DFT results

## BiU2N2 (space group #139)
r²SCAN results
net magnetization: 0.61 μB per atom

## KNaRhO3 (space group #12)
r²SCAN results
net magnetization: 0.17 μB per atom

## V3O5F (space group Pc)
r2SCAN+U results
net magnetization: 0.44 μB per atom

## HfCoZnAl (space group F-43m)
r²SCAN results
net magnetization: 0.00 μB per atom

## FePd2Te2 (space group #72)
r²SCAN results
net magnetization: 0.58 μB per atom

## C12H24Cl2N4NiO18Sr2 (space group #2)
r2SCAN+U+rVV10 results
net magnetization: 0.03 μB per atom

## Zr4Fe2Al5 (space group #10)
r²SCAN results
net magnetization: 0.26 μB per atom

## AgCu2F6 (space group C2/m)
r²SCAN results
net magnetization: 0.33 μB per atom

## h-YFO (space group #185)
r2SCAN+U results
net magnetization: 0.00 μB per atom

## Zn3Fe4Mo6O24 (space group #2)
r2SCAN+U results
net magnetization: 0.38 μB per atom

## Ti2NiB2 (space group #65)
r²SCAN results
net magnetization: 0.00 μB per atom

## La3MgZn2 (space group #123)
r²SCAN results
net magnetization: 0.00 μB per atom

## Ba6Os2ON6 (space group #148)
r²SCAN results
net magnetization: 0.13 μB per atom

## dimanganese phosphide (Mn2P) (space group #62)
r²SCAN results
net magnetization: 1.70 μB per atom

## MnAl2(PO4)2(OH)2·8H2O (space group P-1)
r2SCAN+U results
net magnetization: 0.12 μB per atom

## TlAg2MoCl6 (space group #148)
r2SCAN+U+rVV10 results
net magnetization: 0.00 μB per atom